First-principles data

| formula | case | theory | remark | IR intensity per cell with the field normal to the surface [km/mol] |
|---|---|---|---|---|
| α-cristobalite SiO2(101) with 4.9 single silanols per nm² | band of the bend of OH bonded to Si (mixed with the Si-O stretch of OH bonded to Si; motion of the slab's own bonds; one mode per cell) at the reacting site before the step O-H* + Hf(MeCp)2Me(OMe) → O-Hf(MeCp)2Me* + MeOH, 1.6 nm² cell | r2SCAN+rVV10 | not checked against measurements | 5.8 |